DFT results

amorphous In-Ga-Zn oxide (In:Ga:Zn = 2:1:3), Zn atom (bonded to 5 O; 3.39 Å from the defect) at an O vacancy holding one H (charge +1; as H on metal; the missing O was bonded to 2 In and 1 Ga; nearest metals In at 2.1 Å, In at 2.3 Å, Ga at 2.7 Å, Zn at 3.0 Å and Ga at 3.2 Å)
functional: r2SCAN meta-GGA
remark: such values missed their lab check; a learned potential made the glass; includes a lasting rearrangement of the glass
⁶⁷Zn NQCC (C_Q): 10.9 MHz
EFG asymmetry parameter η: 0.70

a-InZnO (In:Zn = 1:2), Zn atom (bonded to 4 O; 3.08 Å from the defect) at an O vacancy holding two H (charge 0; as two H on metals; the missing O was bonded to 1 In and 3 Zn; nearest metals Zn at 1.8 Å, In at 1.8 Å, Zn at 2.2 Å, Zn at 2.7 Å and In at 3.2 Å)
functional: LAK on r2SCAN geometries
remark: such values missed their lab check; a learned potential made the glass
⁶⁷Zn NQCC (C_Q): 11.8 MHz

a-GaZnO (Ga:Zn = 2:1), Zn atom (bonded to 4 O at 1.90 to 1.97 Å), pristine, quenched model 7
functional: HSE06 on r2SCAN geometries
remark: such values missed their lab check; a learned potential made the glass
⁶⁷Zn NQCC (C_Q): 16.5 MHz

amorphous In-Ga-Zn oxide (In:Ga:Zn = 1:1:4), Zn atom (bonded to 4 O; 3.11 Å from the defect) at an O vacancy holding one H (charge +1; as H on metal; the missing O was bonded to 2 In and 2 Zn; nearest metals In at 1.9 Å, Zn at 2.0 Å, Zn at 2.2 Å, In at 3.0 Å and Ga at 3.0 Å)
functional: HSE06 on r2SCAN geometries
remark: such values missed their lab check; a learned potential made the glass
⁶⁷Zn NQCC (C_Q): 16.5 MHz

amorphous InGaZnO_x (In/Ga/Zn molar ratio 4/2/3), Zn atom (bonded to 4 O; 3.12 Å from the defect) at interstitial H (charge +1; as a hydroxyl; nearest metals In at 2.6 Å, In at 2.7 Å, In at 2.8 Å, In at 2.9 Å and Ga at 3.1 Å)
functional: r2SCAN meta-GGA
remark: such values missed their lab check; a learned potential made the glass
⁶⁷Zn NQCC (C_Q): 27.5 MHz
EFG asymmetry parameter η: 0.41

amorphous In-Zn oxide (In:Zn = 1:1), Zn atom (bonded to 4 O; 3.48 Å from the defect) at interstitial H (charge -1; as a hydroxyl; nearest metals In at 2.6 Å, Zn at 2.6 Å, In at 2.6 Å, In at 2.9 Å and Zn at 2.9 Å)
functional: LAK on r2SCAN geometries
remark: such values missed their lab check; a learned potential made the glass; metals trap two of the electrons, and in HSE06 such forms are almost never as stable as charge +1; includes a lasting rearrangement of the glass
⁶⁷Zn NQCC (C_Q): 21.1 MHz

a-GaZnO (Ga:Zn = 1:2), Zn atom (bonded to 4 O; 3.62 Å from the defect) at an O vacancy holding one H (charge +1; as H on metal; the missing O was bonded to 2 Ga and 1 Zn; nearest metals Zn at 1.9 Å, Ga at 2.0 Å, Ga at 2.4 Å, Zn at 3.2 Å and Ga at 3.3 Å)
functional: LAK on r2SCAN geometries
remark: such values missed their lab check; a learned potential made the glass; the sign means little, as η is near 1
⁶⁷Zn NQCC (C_Q): 14.2 MHz

a-GaZnO (Ga:Zn = 1:5), Zn atom (bonded to 4 O and 1 H; to 4 O without the defect; 1.76 Å from the defect) at interstitial H (charge -1; as H on metal; nearest metals Zn at 1.6 Å, Zn at 1.8 Å, Zn at 3.1 Å, Zn at 3.2 Å and Ga at 3.3 Å)
functional: LAK on r2SCAN geometries
remark: such values missed their lab check; a learned potential made the glass; usually not the lowest form at this charge
⁶⁷Zn NQCC (C_Q): 20.0 MHz